With GGA-PBEsol, we obtain for Pd8Cd7AuBi2 in C2 a density of states within about 0.4 eV of the Fermi level of 0.383 states/eV per atom and an energy of mixing from Pd4Au4Bi and Pd4Cd4Bi in the I4/mmm structure of -14.11 meV/atom.

With AM05+U, we obtain for MoW2O8 in Amm2 a density of states within about 0.4 eV of the Fermi level of 0.289 states/eV per atom.

With r²SCAN, we obtain for Ru5AuGa6 in Immm a density of states within about 0.4 eV of the Fermi level of 0.415 states/eV per atom.

Calculations on a boron-for-carbon substitution in ZnC in P-3m1 (1/18 substitution) with HSE06+D3(BJ) yield a density of states within about 0.4 eV of the Fermi level of 0.125 states/eV per atom.

Calculations on a carbon-for-sulfur substitution in 2H-NbS2 (1/16 substitution) with LDA yield a density of states within about 0.4 eV of the Fermi level of 0.552 states/eV per atom.

Calculations on Hf4Co7Ge3Si3 in R3m with r²SCAN yield a density of states within about 0.4 eV of the Fermi level of 0.470 states/eV per atom.

With r²SCAN, we obtain for a neutral tantalum vacancy defect (next to 4 Mo and 4 W) in ordered TaW0.25Mo0.75 in Pmmm (32-atom supercell) a density of states within about 0.4 eV of the Fermi level of 0.784 states/eV per atom.

Calculations on a neutral lanthanum-on-platinum antisite defect (next to 1 Ir and 6 La) in La6IrCoPt2 in R3 (30-atom supercell) with HSE yield a density of states within about 0.4 eV of the Fermi level of 0.690 states/eV per atom.

Calculations on a neutral lanthanum vacancy defect in CaLa2In9 in P4/mmm (24-atom supercell) with MS0 yield a density of states within about 0.4 eV of the Fermi level of 0.518 states/eV per atom.

With HSE12s, we obtain for a molybdenum-for-tungsten substitution (site 4 of 5) in V2W5C2N5 in P3m1 (20% Mo substitution) a density of states within about 0.4 eV of the Fermi level of 0.262 states/eV per atom.

Calculations on Bi substituting for As in Cu3AsS4 in P-43m (1 in 4) with MN12-L yield a density of states within about 0.4 eV of the Fermi level of 0.410 states/eV per atom.

With GGA-PBEsol, we obtain for a neutral Pd vacancy in Co2PdNi5 in Pbam (32-atom cell) a density of states within about 0.4 eV of the Fermi level of 1.395 states/eV per atom, a spin polarisation near the Fermi level of -73.47 %, a net spin moment of the cell of 28.61 μB and a largest spin moment on one atom of 1.825 μB.

Calculations on Ta5WC6 in C2/m with mBEEF yield a density of states within about 0.4 eV of the Fermi level of 0.350 states/eV per atom.

With HSE, we obtain for a phosphorus-for-germanium substitution (next to 2 Ge and 2 Si) in Sn3Ge4Si5 in Pm (1/8 substitution) a density of states within about 0.4 eV of the Fermi level of 0.110 states/eV per atom.

Calculations on a neutral Te vacancy (site 1 of 3) in Y6InTe5 in C2/m (36-atom cell) with r²SCAN yield a density of states within about 0.4 eV of the Fermi level of 0.430 states/eV per atom.

Calculations on a neutral Nb vacancy in TiNbAl2 in P4/mmm (32-atom cell) with TPSS yield a density of states within about 0.4 eV of the Fermi level of 0.646 states/eV per atom.

With MS-PBEl, we obtain for B2 TiRu in Pm-3m a density of states within about 0.4 eV of the Fermi level of 0.241 states/eV per atom.

Calculations on Ir substituting for Pt (next to 8 Cu and 4 Mo) in Mo3Pt2Cu3 in P-4m2 (1 in 8) with r²SCAN yield a density of states within about 0.4 eV of the Fermi level of 0.610 states/eV per atom.

With r2SCAN+rVV10, we obtain for La3Pt2NiIn3 in P31m a density of states within about 0.4 eV of the Fermi level of 0.638 states/eV per atom.

With rVV10, we obtain for a neutral sulfur-on-tellurium antisite defect in VSnS3Te in P3m1 (24-atom supercell) a density of states within about 0.4 eV of the Fermi level of 0.457 states/eV per atom, a spin polarisation near the Fermi level of 66.89 %, a net spin moment of the cell of 4.571 μB and a largest spin moment on one atom of 1.240 μB.

With r²SCAN, we obtain for a silicon-for-carbon substitution in Ti2GaC in R3m (1/7 substitution) a density of states within about 0.4 eV of the Fermi level of 0.406 states/eV per atom.

With r²SCAN, we obtain for neutral interstitial strontium in Sr2Pd4SnSb3 in P-4m2 (30-atom supercell) a density of states within about 0.4 eV of the Fermi level of 0.428 states/eV per atom.

With r2SCAN+SOC, we obtain for a neutral Sr vacancy in SrRuCuO5 in C2/c (32-atom cell) a density of states within about 0.4 eV of the Fermi level of 0.571 states/eV per atom.

With optPBE-vdW, we obtain for Al substituting for Mg in CaMgGa2 in P4/mmm (1 in 8) a density of states within about 0.4 eV of the Fermi level of 0.352 states/eV per atom.

Calculations on a bismuth-for-niobium substitution in NbS in P-3m1 (1/18 substitution) with GFN1-xTB (tight binding) (remark: doubtful: it relaxed to a cell whose proportions differ from the given one's by over 8%) yield a density of states within about 0.4 eV of the Fermi level of 1.609 states/eV per atom.

Calculations on Ga substituting for Ge (site 7 of 7) in Ge7Si5C2 in R3m (1 in 21) with HSE yield a density of states within about 0.4 eV of the Fermi level of 0.070 states/eV per atom.

Calculations on a palladium-for-nickel substitution (next to 3 Cr and 9 Ni) in CrNi5 in P-62m (1/30 substitution) with GGA-PBEsol yield a density of states within about 0.4 eV of the Fermi level of 1.510 states/eV per atom, a spin polarisation near the Fermi level of 2.78 %, a net spin moment of the cell of 5.574 μB and a largest spin moment on one atom of 0.412 μB.

With GGA-PBEsol, we obtain for a cadmium-for-aluminum substitution in ordered Hf3In0.5Al0.5 in P4/mmm (1/4 substitution) a density of states within about 0.4 eV of the Fermi level of 0.786 states/eV per atom.

With optPBE-vdW, we obtain for Ni2In3Bi in Fmm2 a density of states within about 0.4 eV of the Fermi level of 0.497 states/eV per atom.

With HSE, we obtain for ordered Hf0.5Ti0.5Zr2Ga2 in P4/m a density of states within about 0.4 eV of the Fermi level of 0.484 states/eV per atom, a spin polarisation near the Fermi level of -7.26 %, a shear modulus (Hill average) of 78.29 GPa, a Young's modulus (Hill average) of 193.2 GPa, a highest zone-centre vibration of the computed cell of 268.7 cm⁻¹ and a largest spin moment on one atom of 1.483 μB.

Calculations on AuCuSn2 in P-3m1 with r²SCAN yield a density of states within about 0.4 eV of the Fermi level of 0.307 states/eV per atom.

With r2SCAN+D3(BJ), we obtain for a boron-for-selenium substitution (site 3 of 3) in ZrSe3 in P2_1/m (1/24 substitution) a density of states within about 0.4 eV of the Fermi level of 0.139 states/eV per atom.